α-cristobalite SiO2(101) with 4.9 single silanols per nm², reaction Sn-O-H* + TiCl4 → Sn-O-TiCl3* + HCl (next cycle's ligand exchange; following O-H* + SnCl4 → O-SnCl3* + HCl and then O-SnCl3* + H2O → O-SnCl2(OH)* + HCl and then O-SnCl2(OH)* + H2O → O-SnCl(OH)2* + HCl and then O-SnCl(OH)2* + H2O → O-Sn(OH)3* + HCl; the grafted Sn is bonded to one O and one OH of the surface), 1.63 nm² cell by transition-state theory on RPBE//r²SCAN+rVV10 (remark: r2SCAN+rVV10 missed its lab check on barriers; a lower path may exist; the starting surface has a lower form) => lg(r/s⁻¹) per vacant site for reaction from the gas phase at 300 °C and 1 Torr -3.9, lg(r/s⁻¹) per vacant site for reaction from the gas phase at 400 °C and 1 Torr -3.2, log10 of the rate constant (s⁻¹) for reaction from the adsorbed state at 100 °C 4.4, log10 of the rate constant (s⁻¹) for reaction from the adsorbed state at 200 °C 6.2, log10 of the rate constant (s⁻¹) for reaction from the adsorbed state at 300 °C 7.4, log10 of the rate constant (s⁻¹) for reaction from the adsorbed state at 400 °C 8.2